{"formula": "Co4 Ru1 Zr5", "sg": "No. 123", "case": "(1 1 0) facet, 4.5 Å thick layer", "xc": "GGA-PBEsol", "magnetic moment per atom [μB per atom]": 0.00}
{"formula": "Ni4 Rh1", "sg": "No. 87", "case": "(1 1 0) facet, 7.9 Å thick layer", "xc": "HSE", "remark": "doubtful: the cells may be in different spin or electronic states, so their differences needn't come from the stated change", "magnetic moment per atom [μB per atom]": 0.93}
{"formula": "Co1 Fe4 Pt1", "sg": "No. 10", "xc": "GGA-PBEsol", "magnetic moment per atom [μB per atom]": 2.17}
{"formula": "Ag2 Co2 Cu1", "sg": "No. 12", "case": "(0 0 1) facet, 5.5 Å thick layer", "xc": "HSE12s", "magnetic moment per atom [μB per atom]": 0.90}
{"formula": "Al1 O3 V1", "sg": "No. 11", "case": "(0 1 0) facet, 12.2 Å thick layer", "xc": "r²SCAN", "remark": "not the ground state", "magnetic moment per atom [μB per atom]": 0.40}
{"formula": "Al1 Au2 Ti1", "sg": "No. 123", "xc": "MS0", "magnetic moment per atom [μB per atom]": 0.27}
{"formula": "Cu2 O7 V2", "sg": "No. 43", "xc": "WC", "remark": "not the ground state", "magnetic moment per atom [μB per atom]": 0.18}
{"formula": "Ir2Pt2Ni", "sg": "C2/m", "xc": "GGA-PBEsol", "magnetic moment per atom [μB per atom]": 0.06}
{"formula": "Gd1 La2 O3", "sg": "No. 164", "xc": "PBEsol+SOC", "magnetic moment per atom [μB per atom]": 1.10}
{"formula": "In1 S2 Tb1", "sg": "No. 12", "xc": "GGA-PBEsol", "magnetic moment per atom [μB per atom]": 1.50}
{"formula": "Cs2 F6 K1 Ni1", "sg": "No. 225", "case": "(1 1 0) facet, 6.3 Å thick layer", "xc": "r²SCAN", "magnetic moment per atom [μB per atom]": 0.10}
{"formula": "MnAu2Ag", "sg": "I-4m2", "case": "(100) surface, 8.0 Å film", "xc": "HSEsol", "magnetic moment per atom [μB per atom]": 1.18}
{"formula": "Fe2 Ir1 Rh6", "sg": "No. 12", "case": "(0 0 1) facet, 19.3 Å thick layer", "xc": "EV93", "magnetic moment per atom [μB per atom]": 0.75}
{"formula": "BaMnFeP2", "case": "(100) film, about 8 Å thick, with Co for the outermost Mn", "xc": "vdW-DF2", "magnetic moment per atom [μB per atom]": 0.32}
{"formula": "Cl6 Cs1 In1 V1", "sg": "No. 149", "xc": "HISS", "remark": "not the ground state", "magnetic moment per atom [μB per atom]": 0.33}
{"formula": "Ag3 Mn1 S4", "sg": "No. 121", "xc": "HSE", "magnetic moment per atom [μB per atom]": 0.25}
{"formula": "NiCu3", "sg": "P-6m2", "xc": "r²SCAN", "magnetic moment per atom [μB per atom]": 0.08}
{"formula": "Co1 Ir2 Pt1", "sg": "No. 160", "xc": "vdW-DF2", "magnetic moment per atom [μB per atom]": 0.42}
{"formula": "Hf3 Te8 V1", "sg": "No. 166", "case": "2D sheet, 2L", "xc": "GAM", "remark": "doubtful", "magnetic moment per atom [μB per atom]": 0.14}
{"formula": "Al1 Mn1 Si1", "sg": "No. 129", "case": "(0 0 1) facet, 11.4 Å thick layer", "xc": "r²SCAN", "magnetic moment per atom [μB per atom]": 0.78}
{"formula": "Ba2NiB2O6", "sg": "C2/m", "xc": "r²SCAN", "magnetic moment per atom [μB per atom]": 0.18}
{"formula": "Fe4 Ni5 Pd1", "sg": "No. 47", "case": "(1 1 0) facet, 8.2 Å thick layer", "xc": "HSE", "magnetic moment per atom [μB per atom]": 1.70}
{"formula": "TiCo2Al2", "sg": "R3m", "xc": "GGA-PBEsol", "magnetic moment per atom [μB per atom]": 0.23}
{"formula": "Co2 Fe1 Si1", "sg": "No. 221", "xc": "r²SCAN", "magnetic moment per atom [μB per atom]": 1.44, "experiment": "Co2 Fe1 Si1 (Fm-3m): saturation moment per atom 1.49 μB"}
{"formula": "FeGe2", "case": "(100) film, about 9 Å thick", "xc": "HSE", "magnetic moment per atom [μB per atom]": 0.76}
{"formula": "MnFe3Ni2", "sg": "P4mm", "case": "(110) surface, 4.0 Å film", "xc": "GGA-PBEsol", "magnetic moment per atom [μB per atom]": 2.26}
{"formula": "Ag1 Cu2 Ni1", "sg": "No. 160", "case": "(11-20) facet, 5.2 Å thick layer", "xc": "r²SCAN", "magnetic moment per atom [μB per atom]": 0.15}
{"formula": "Mn3Ge", "sg": "R-3m", "xc": "vdW-DF-C09", "magnetic moment per atom [μB per atom]": 1.75, "experiment": "Mn3Ge (D0_22, I4/mmm): saturation moment per atom 0.23 μB (298 K, composition Mn3.4Ge)"}
{"formula": "Fe1 Mo1 Ni1 Pt1", "case": "thin (100)-oriented layer, thickness ~7 Å, Mn replacing the outermost Fe atoms", "xc": "GGA-PBEsol", "magnetic moment per atom [μB per atom]": 0.58}
{"formula": "Cr8 Ru1", "sg": "No. 139", "case": "(1 1 0) facet, 6.0 Å thick layer", "xc": "r²SCAN", "remark": "doubtful", "magnetic moment per atom [μB per atom]": 0.19}
{"formula": "Ni4Au3", "sg": "I4/mmm", "case": "(100) surface, 4.1 Å film", "xc": "HSE", "remark": "doubtful: the cells may be in different spin or electronic states, so their differences needn't come from the stated change", "magnetic moment per atom [μB per atom]": 0.60}
{"formula": "Ag1 Mn1 Sn1 Te3", "case": "thin (001)-oriented layer, thickness t ≈ 9 Å (ordered-cell indices)", "xc": "LDA", "magnetic moment per atom [μB per atom]": 0.67}